First-principles data

With HSE06, we obtain for the (100) surface of tetragonal ordered ZnSe0.2Te0.8 in I-4m2, No. 119 (d_slab = 8.5 Å) an E_surf of 0.3 J m⁻².